When delafossite CuAlO2 (R-3m, No. 166) (+1.5% biaxial strain in the (10-10) plane) is calculated with PET-OMat-S (machine-learned potential), the strain energy Es is 6.161 meV atom⁻¹ and the mean in-plane normal stress in the tension-positive convention is 6.240 GPa.

When Pb2MgSSe2 (Imm2, No. 44) (-0.75% uniaxial strain along [100]) is calculated with TM, the strain energy Es is 0.314 meV atom⁻¹ and the uniaxial stress σ (positive in tension) is -0.516 GPa.

When Rb3CuI2 (Immm, No. 71) (+1% biaxial strain in the (001) plane) is calculated with r2SCAN+D3(BJ)-ATM, the strain energy Es is 0.546 meV atom⁻¹ and the mean in-plane normal stress in the tension-positive convention is 0.182 GPa.

We ran Stillinger-Weber (force field) on CdS (P42/mnm, No. 136) (-2.4% uniaxial strain along [110]) and found that its strain energy Es is 5.721 meV atom⁻¹ and its uniaxial stress σ (positive in tension) is -2.848 GPa.

When MgHgZnSe3 (P3m1, No. 156) (-2% biaxial strain in the (11-20) plane) is calculated with AM05, the strain energy Es is 5.484 meV atom⁻¹ and the mean in-plane normal stress in the tension-positive convention is -1.638 GPa.

We ran DFT (r2SCAN) on Al2BP3 (I-4m2, No. 119) (+2.25% shear strain between [001] and [110]) and found that its strain energy Es is 2.146 meV atom⁻¹ and its shear stress is 1.758 GPa.

We ran PET-MAD-S 1.6 (machine-learned potential) on Pd7In (I4/mmm, No. 139) (+2% uniaxial strain along [100]) and found that its strain energy Es is 1.585 meV atom⁻¹ and its uniaxial stress σ (positive in tension) is 1.670 GPa.

When AlBiSe (P21/m, No. 11) (-2.4% uniaxial strain along [010]) is calculated with r2SCAN+D3(BJ), the strain energy Es is 3.829 meV atom⁻¹ and the uniaxial stress σ (positive in tension) is -1.738 GPa.

When zinc blende HgS (+0.5% uniaxial strain along [001]) is calculated with PET-MAD-S 1.6+D3(BJ) (machine-learned potential), the strain energy Es is 0.018 meV atom⁻¹ and the uniaxial stress σ (positive in tension) is 0.063 GPa.

We ran DFT (r2SCAN) on RuAl2 (Fddd) (-1% biaxial strain in the (100) plane) and found that its strain energy Es is 3.655 meV atom⁻¹ and its mean in-plane normal stress in the tension-positive convention is -4.342 GPa.

We ran r2SCAN+D3(BJ)-ATM on MgBi4O8 (P-1, No. 2) (-2% biaxial strain in the (001) plane) and found that its strain energy Es is 6.950 meV atom⁻¹ and its mean in-plane normal stress in the tension-positive convention is -3.798 GPa.

When Sr2Ru4Si2AsP (Amm2, No. 38) (-3% uniaxial strain along [010]) is calculated with hybrid DFT (HSE06) (remark: doubtful), the strain energy Es is 14.58 meV atom⁻¹.

When VMnGa (I4mm, No. 107) (+0.75% uniaxial strain along [001]) is calculated with PET-OMat-S (machine-learned potential), the strain energy Es is 0.267 meV atom⁻¹ and the uniaxial stress σ (positive in tension) is 0.918 GPa.

We ran DFT-PBEsol on KAlSiO4 (I-4, No. 82) (+3.6% biaxial strain in the (110) plane, other dimensions held) and found that its strain energy Es is 15.01 meV atom⁻¹ and its mean in-plane normal stress in the tension-positive convention is 4.055 GPa.

We ran rVV10 on orthorhombic Sb2Se3 (Pnma) (-1% uniaxial strain along [001]) and found that its strain energy Es is 0.316 meV atom⁻¹ and its uniaxial stress σ (positive in tension) is -0.357 GPa.

We ran DFT (r2SCAN) on BaZrO3 (I4/mcm, No. 140) (-1.5% biaxial strain in the (001) plane) (remark: doubtful) and found that its strain energy Es is 6.513 meV atom⁻¹ and its mean in-plane normal stress in the tension-positive convention is -4.735 GPa.

We ran MACE-MPA-0 (machine-learned potential) on Mg2Hg2ZnS5 (R3m, No. 160) (-1.5% biaxial strain in the (11-20) plane) and found that its strain energy Es is 2.980 meV atom⁻¹ and its mean in-plane normal stress in the tension-positive convention is -1.311 GPa.

We ran DFT (LDA) on Si2CGe (I-42d, No. 122) (-2.25% biaxial strain in the (001) plane) and found that its strain energy Es is 11.81 meV atom⁻¹ and its mean in-plane normal stress in the tension-positive convention is -5.910 GPa.

When RbLi2SbBr6 (R-3, No. 148) (+0.8% biaxial strain in the (0001) plane) is calculated with PET-MAD-S 1.6 (machine-learned potential), the strain energy Es is 0.416 meV atom⁻¹ and the mean in-plane normal stress in the tension-positive convention is 0.246 GPa.

When ordered Si0.3Ge0.7 (R3m, No. 160) (+2% biaxial strain in the (0001) plane, other dimensions held) is calculated with PET-OMat-S (machine-learned potential), the strain energy Es is 9.195 meV atom⁻¹ and the mean in-plane normal stress in the tension-positive convention is 3.061 GPa.

We ran BLYP on LiScNiSi (F-43m, No. 216) (-1.2% biaxial strain in the (001) plane) and found that its strain energy Es is 2.194 meV atom⁻¹ and its mean in-plane normal stress in the tension-positive convention is -2.238 GPa.

When Ga2AlPSb2 (P3m1) (+1.5% uniaxial strain along [1-100]) is calculated with PET-OMat-S (machine-learned potential), the strain energy Es is 1.494 meV atom⁻¹ and the uniaxial stress σ (positive in tension) is 1.165 GPa.

We ran DFT-PBEsol on B2NP (P-4m2, No. 115) (-1.5% biaxial strain in the (110) plane) and found that its strain energy Es is 6.819 meV atom⁻¹ and its mean in-plane normal stress in the tension-positive convention is -8.623 GPa.

We ran MACE-MPA-0 (machine-learned potential) on LaNiAl4Ge2 (R-3m, No. 166) (+1% biaxial strain in the (0001) plane) and found that its strain energy Es is 1.552 meV atom⁻¹ and its mean in-plane normal stress in the tension-positive convention is 1.242 GPa.